compound, case, functional, remark, result
amorphous SiO2 with 4.1 OH per nm², "Si atom (in ClHSi; bonded to H and Cl, and to 2 O of the surface) of the adsorbed product of the step O-H* + O-SiHCl2* → (O)2SiHCl* + HCl (earlier: SiHCl3 binds at O-H and loses Cl as HCl), coverage 0.69 per nm²", r2SCAN ΔSCF on r2SCAN+rVV10 geometries, "not checked against measurements; one small patch, and a learned potential made the glass; the surface is metastable, as it has a lower form; the product may have lower forms", Si 2p3/2 BE relative to that of Si coordinated to H and 3 Cl in SiHCl3 vapor -0.81 eV; initial-state part of the Si 2p3/2 shift (relative to Si bonded to H and 3 Cl in gaseous SiHCl3) -0.40 eV; final-state (screening) part of the Si 2p3/2 shift (relative to Si bonded to H and 3 Cl in gaseous SiHCl3) -0.41 eV
amorphous Al2O3 with a surface OH density of 7.2 nm⁻², "Si atom (bonded to 4 I, and to O of the surface) of intact adsorbed SiI4, coverage 0.90 per nm²", HSE06 ΔSCF on r2SCAN+rVV10 geometries, "not checked against measurements; one small patch, and a learned potential made the glass; the surface is metastable, as it has a lower form; at best metastable, as a reacted form is lower", Si 2p3/2 core-level shift with respect to Si bound to 4 I atoms in gaseous SiI4 -1.65 eV
bare a-InGaZnO4 surface, "Si atom (bonded to N and 3 C; one of 2 alike) of intact adsorbed SiMe3(NHSiMe3), coverage 0.86 per nm²", r2SCAN ΔSCF on r2SCAN+rVV10 geometries, "not checked against measurements; one small patch, and a learned potential made the glass; a bond of the surface opens", core-level Si 2p3/2 binding-energy shift (relative to Si bonded to N and 3 C in gaseous SiMe3(NHSiMe3)) 0.80 eV; initial-state part of the Si 2p3/2 shift (relative to Si bonded to N and 3 C in gaseous SiMe3(NHSiMe3)) 1.83 eV; final-state (screening) part of the Si 2p3/2 shift (relative to Si bonded to N and 3 C in gaseous SiMe3(NHSiMe3)) -1.03 eV
"(2×2)-O/Ru(0001) (0.25 ML, hcp hollow)", "Si atom (bonded to N and 3 C; one of 2 alike) of intact adsorbed SiMe3(NHSiMe3), coverage 0.99 per nm²", r2SCAN ΔSCF on r2SCAN+rVV10 geometries, not checked against measurements; the hole is probably overscreened in this small cell, "core-level Si 2p3/2 binding-energy shift (relative to Si bonded to N and 3 C in gaseous SiMe3(NHSiMe3), after adding the adsorbate-free surface's work function) -0.19 eV; final-state (screening) part of the Si 2p3/2 shift (relative to Si bonded to N and 3 C in gaseous SiMe3(NHSiMe3), after adding the adsorbate-free surface's work function) -1.47 eV"